Computed values

(010) orthorhombic ScY₂N₃ surface [Immm], 9.5 Å thick film by HISS (remark: doubtful: it includes the strain energy of another functional's geometry) → surface energy 1.14 J/m²
monoclinic Ti₅RbSe₈ [C2/m], neutral native titanium interstitial, simulation box of 28 atoms by HSE12s → density of states within about 0.4 eV of the Fermi level 0.440 states/eV per atom
monoclinic Zn₆S₂SeTe₃ [Cm] by DFT-HSE06 → mean distance from Zn to its 4 nearest neighbours 2.529 Å
(010) monoclinic Ag₂AuPt surface [C2/m], 4.2 Å thick film by DFT (LDA) (remark: doubtful) → density of states within about 0.2 eV of the Fermi level 0.475 states/eV per atom
(010) triclinic Sn₂VBaF₈ surface [P-1], 5.5 Å thick film by DFT-HSE06 → computed band gap 2.34 eV
monoclinic Ca₃Li₄Si₂N₆ [C2/m], substitutional carbon impurity at the nitrogen site (4-fold site), substituted fraction x = 1/12 by AM05 → computed widest gap near the Fermi level 1.782 eV, computed gap between filled and empty levels 0.028 eV
orthorhombic Cu₂GeTeSe₂ [Cmc2₁] by DFT-r2SCAN → median energy of the optical transitions 2.451 eV, energy of mixing from Cu2GeSe3 and Cu2GeTe3 in the Cmc21 structure 2.167 meV/atom
tetragonal Cu₂La₂O₅ [P4₂/m], substitutional zirconium impurity at the lanthanum site, substituted fraction x = 1/8 by DFT-r2SCAN → density of states within about 0.4 eV of the Fermi level 0.356 states/eV per atom
(110) tetragonal CaBa₃ surface [P4/mmm], 16.9 Å thick film by DFT-HSE06 (remark: doubtful: it includes the strain energy of another functional's geometry) → surface energy 0.34 J/m²
trigonal NiTeS [P3m1] by DFT (LDA) → volume 17.6 Å³ per atom
Zr3Fe [Cmcm], (100) surface, 6.5 Å film by DFT-HSE06 (remark: doubtful: the cells may be in different spin or electronic states, so their differences needn't come from the stated change) → density of states within about 0.2 eV of the Fermi level 0.613 states/eV per atom
PdAgSb4 [P4/mmm] by DFT-PBEsol → density of states within about 0.4 eV of the Fermi level 0.422 states/eV per atom
La4Y3AlO12 [P-1] by DFT-r2SCAN (remark: doubtful) → hole mass (harmonic mean over directions) 2.452 m_e
Sc4In2O [I4/mmm] by vdW-DF (remark: doubtful: it includes the strain energy of another functional's geometry) → formation energy -1.13 eV per atom
trigonal AlIn₂PAs₂ [P3m1], substitutional antimony impurity at the arsenic site (site 3 of 4), substituted fraction x = 1/16 by DFT-r2SCAN → lattice constant a 4.179 Å, lattice constant c 20.54 Å, mean distance from the doped site to its 4 nearest neighbours 2.687 Å, change in volume per atom 1.002 %
Hf5Fe2Au [I4/mcm], neutral Au vacancy, 32-atom cell by r²SCAN-L → density of states within about 0.4 eV of the Fermi level 0.883 states/eV per atom
monoclinic MgCaSr₁₀Ba₁₂ [C2/m] by WC → density of states within about 0.4 eV of the Fermi level 1.206 states/eV per atom
orthorhombic Pd₃Se [Cmcm] by DFT-HSE06 (remark: doubtful: it includes the strain energy of another functional's geometry) → formation energy -0.35 eV per atom
Ni₅Pd₄Fe₄, (100) film, around 9 Å in thickness, indices relative to the ordered structure's axes, outermost Fe exchanged for Pt by DFT-HSE06 (remark: doubtful: the cells may be in different spin or electronic states, so their differences needn't come from the stated change) → density of states within about 0.2 eV of the Fermi level 0.262 states/eV per atom, spin polarisation near the Fermi level -28.84 %
trigonal Zn₃CuAu₂Sc₃ [P31m], neutral antisite scandium on the gold sublattice, simulation box of 27 atoms by r²SCAN+SOC → density of states within about 0.4 eV of the Fermi level 0.641 states/eV per atom
Ti3Mo2Zn [P4/mmm], (101) surface, 12.0 Å film by DFT-HSE06 → computed band gap 0.00 eV
monoclinic TaEuO₄ [C2/c], substitutional nitrogen impurity at the oxygen site (3-fold site), substituted fraction x = 1/16 by DFT-r2SCAN → density of states within about 0.4 eV of the Fermi level 0.233 states/eV per atom, spin polarisation near the Fermi level 99.60 %, net spin moment of the cell 23 μB, largest spin moment on one atom 6.073 μB
(10-10) hexagonal TiPo surface [P6₃/mmc], 12.9 Å thick film by r²SCAN+SOC → work function 3.85 eV
(100) tetragonal Pt₂TiScCa surface [I-4m2], 13.1 Å thick film by HISS → computed band gap 0.00 eV